Calculated properties

According to r2SCAN+rVV10, Hg3Sn (No. 221) has a magnetization M of 0.00 Bohr magnetons per atom.
At the r2SCAN meta-GGA level, As2TaW (No. 187) shows a magnetization M of 0.00 Bohr magnetons per atom.
According to HSE06+D3, CuGaSi2P4 (I-42m) has a magnetization M of 0.00 Bohr magnetons per atom.
According to rev-vdW-DF2, Sb4Se3 (R-3m) has a magnetization M of 0.00 Bohr magnetons per atom.
At the r2SCAN+rVV10 level, AsClF8 (No. 15) shows a magnetization M of 0.00 Bohr magnetons per atom.
At the r2SCAN meta-GGA level, Al2AuPd (No. 225) shows a magnetization M of 0.00 Bohr magnetons per atom.
According to r2SCAN meta-GGA, Fe2Pd (No. 129) (remark: the magnetic order is undecided) has a magnetization M of 0.00 Bohr magnetons per atom.
At the r2SCAN+rVV10 level, Al5Ni2Te2 (No. 164) shows a magnetization M of 0.00 Bohr magnetons per atom.